Formula  System  Functional  Remark  Result
amorphous InGaZnO4 cooled from the melt at 3 K/ps  O atom (bonded to 2 Ga and 1 Zn; 3.39 Å from the defect) at interstitial H (charge +1; as a hydroxyl; nearest metals Ga at 2.2 Å, Zn at 2.4 Å, Zn at 2.4 Å, Zn at 2.5 Å and In at 2.7 Å)  HSE06 on r2SCAN geometries  such values missed their lab check; a learned potential made the glass  quadrupole coupling C_Q of ¹⁷O 5.31 MHz
amorphous multicomponent oxide with In, Ga and Zn cations in a mole ratio of 3:1:1  O atom (bonded to 3 In and 1 Zn; 2.65 Å from the defect) at an O vacancy holding one H (charge +1; as H on metal; the missing O was bonded to 2 In, 1 Ga and 1 Zn; nearest metals Ga at 1.8 Å, Zn at 2.3 Å, In at 2.6 Å, In at 2.9 Å and In at 3.1 Å)  r²SCAN  such values missed their lab check; a learned potential made the glass  quadrupole coupling C_Q of ¹⁷O 3.26 MHz; field-gradient asymmetry η 0.27
amorphous multicomponent oxide with In, Ga and Zn cations in a mole ratio of 2:3:1  O atom (bonded to 1 In and 2 Ga at 1.83 to 2.10 Å), undefected host, quenched structure no. 3  HSE06 on r2SCAN geometries  such values missed their lab check; a learned potential made the glass  quadrupole coupling C_Q of ¹⁷O 5.03 MHz
amorphous In-Ga oxide (In:Ga = 3:1)  O atom (bonded to 2 In and 1 Ga; 3.60 Å from the defect) at an O vacancy (charge 0; the missing O was bonded to 3 In; nearest metals In at 1.6 Å, In at 1.8 Å, In at 2.3 Å, Ga at 3.6 Å and In at 3.8 Å)  LAK on r2SCAN geometries  such values missed their lab check; a learned potential made the glass  quadrupole coupling C_Q of ¹⁷O 3.77 MHz
amorphous multicomponent oxide with In, Ga and Zn cations in a mole ratio of 3:2:1  O atom (bonded to 1 In, 1 Ga and 1 Zn; 3.45 Å from the defect) at interstitial H (charge -1; as a hydroxyl; nearest metals Ga at 2.6 Å, In at 2.7 Å, In at 2.8 Å, In at 3.0 Å and In at 3.4 Å)  HSE06 on r2SCAN geometries  such values missed their lab check; a learned potential made the glass; it may ionize in a larger cell; metals trap two of the electrons, and in HSE06 such forms are almost never as stable as charge +1  quadrupole coupling C_Q of ¹⁷O -5.77 MHz
amorphous indium zinc oxide with an atomic In:Zn ratio of 2:1  O atom (bonded to 3 In and 1 Zn; 3.62 Å from the defect) at an O vacancy holding two H (charge 0; as two H on metals; the missing O was bonded to 4 In; nearest metals In at 1.7 Å, In at 2.4 Å, In at 2.4 Å, In at 2.8 Å and Zn at 3.7 Å)  HSE06 on r2SCAN geometries  such values missed their lab check; a learned potential made the glass; includes a lasting rearrangement of the glass  quadrupole coupling C_Q of ¹⁷O -2.04 MHz
amorphous multicomponent oxide with In, Ga and Zn cations in a mole ratio of 5:1:6  O atom (bonded to 1 In and 3 Zn; 2.59 Å from the defect) at interstitial H (charge -1; as a hydroxyl; nearest metals Zn at 2.4 Å, In at 2.4 Å, Zn at 2.4 Å, In at 2.5 Å and Zn at 2.9 Å)  HSE06 on r2SCAN geometries  such values missed their lab check; a learned potential made the glass; the structure isn't a minimum in HSE06; it may ionize in a larger cell; metals trap two of the electrons, and in HSE06 such forms are almost never as stable as charge +1  quadrupole coupling C_Q of ¹⁷O -1.86 MHz
amorphous indium gallium oxide with an atomic In:Ga ratio of 2:1  O atom (bonded to 2 In and 2 Ga; 3.95 Å from the defect) at interstitial H (charge +1; as a hydroxyl; nearest metals Ga at 2.5 Å, In at 2.7 Å, In at 2.8 Å, Ga at 3.1 Å and In at 3.1 Å)  LAK on r2SCAN geometries  such values missed their lab check; a learned potential made the glass; includes a lasting rearrangement of the glass  quadrupole coupling C_Q of ¹⁷O 1.43 MHz
amorphous In-Ga-Zn oxide (In:Ga:Zn = 2:1:3)  O atom (bonded to 1 In and 3 Zn; 2.87 Å from the defect) at an O vacancy holding two H (charge 0; as two H on metals; the missing O was bonded to 4 In; nearest metals In at 2.2 Å, In at 2.3 Å, In at 2.4 Å, In at 2.8 Å and Zn at 3.0 Å)  r²SCAN  such values missed their lab check; a learned potential made the glass  quadrupole coupling C_Q of ¹⁷O -2.66 MHz; field-gradient asymmetry η 0.81
amorphous indium gallium oxide with an atomic In:Ga ratio of 1:1  O atom (bonded to 3 In and 1 Ga; 3.18 Å from the defect) at an O vacancy (charge +2; the missing O was bonded to 3 In and 1 Ga; nearest metals In at 2.4 Å, In at 2.5 Å, Ga at 2.7 Å, In at 2.7 Å and Ga at 3.2 Å)  r²SCAN  such values missed their lab check; a learned potential made the glass; the structure isn't a minimum in HSE06  quadrupole coupling C_Q of ¹⁷O 3.03 MHz; field-gradient asymmetry η 0.64
amorphous gallium zinc oxide with an atomic Ga:Zn ratio of 1:1  O atom (bonded to 1 Ga and 3 Zn; 3.32 Å from the defect) at an O vacancy holding one H (charge -1; as H on metal; the missing O was bonded to 2 Ga and 1 Zn; nearest metals Zn at 1.7 Å, Ga at 1.9 Å, Zn at 2.5 Å, Zn at 3.0 Å and Ga at 3.1 Å)  r²SCAN  such values missed their lab check; a learned potential made the glass; metals trap two of the electrons; includes a lasting rearrangement of the glass  quadrupole coupling C_Q of ¹⁷O 3.31 MHz; field-gradient asymmetry η 0.83
amorphous In-Ga oxide (In:Ga = 1:2)  O atom (bonded to 2 In and 1 Ga; 2.48 Å from the defect) at interstitial H (charge -1; as H on metal; nearest metals Ga at 1.6 Å, In at 1.9 Å, Ga at 2.9 Å, Ga at 3.3 Å and In at 3.6 Å)  LAK on r2SCAN geometries  such values missed their lab check; a learned potential made the glass; usually not the lowest form at this charge  quadrupole coupling C_Q of ¹⁷O 5.46 MHz
amorphous gallium zinc oxide with an atomic Ga:Zn ratio of 2:1  O atom (bonded to 2 Ga and 1 Zn; 3.89 Å from the defect) at interstitial H (charge -1; as H on metal; nearest metals Ga at 1.6 Å, Ga at 2.5 Å, Ga at 2.9 Å, Ga at 3.0 Å and Ga at 3.2 Å)  LAK on r2SCAN geometries  such values missed their lab check; a learned potential made the glass; usually not the lowest form at this charge  quadrupole coupling C_Q of ¹⁷O 4.85 MHz
amorphous gallium zinc oxide with an atomic Ga:Zn ratio of 5:1  O atom (bonded to 2 Ga and 1 Zn; 3.22 Å from the defect) at an O vacancy (charge 0; the missing O was bonded to 3 Ga; nearest metals Ga at 1.5 Å, Ga at 1.5 Å, Ga at 2.0 Å, Ga at 3.2 Å and Zn at 3.3 Å)  LAK on r2SCAN geometries  such values missed their lab check; a learned potential made the glass  quadrupole coupling C_Q of ¹⁷O -4.63 MHz
amorphous indium zinc oxide with an atomic In:Zn ratio of 5:1  O atom (bonded to 4 In; 3.08 Å from the defect) at interstitial H (charge +1; as a hydroxyl; nearest metals In at 2.5 Å, In at 2.6 Å, In at 2.7 Å, In at 2.8 Å and Zn at 2.9 Å)  HSE06 on r2SCAN geometries  such values missed their lab check; a learned potential made the glass  quadrupole coupling C_Q of ¹⁷O -1.57 MHz
amorphous gallium zinc oxide with an atomic Ga:Zn ratio of 1:2  O atom (bonded to 1 Ga and 3 Zn; 3.58 Å from the defect) at an O vacancy with one H 2.4 Å away (charge -1; as H on metal; the missing O was bonded to 1 Ga and 3 Zn; the metals nearest to the vacant site are Zn at 1.6 Å, Ga at 1.8 Å, Zn at 2.0 Å, Zn at 2.5 Å and Zn at 3.5 Å)  LAK on r2SCAN geometries  such values missed their lab check; a learned potential made the glass; metals trap two of the electrons, and in HSE06 such forms are almost never as stable as charge +1  quadrupole coupling C_Q of ¹⁷O 2.59 MHz